Pt3MgO6 [Cmmm] | GGA-PBEsol | formation energy per atom: -1.05 eV/atom
SrCaI3Br [C2/m] | r²SCAN (remark: doubtful: it includes the strain energy of another functional's geometry) | E_mix (ref. SrCaI4 and SrCaBr4, both P2/m): 0.737 meV/atom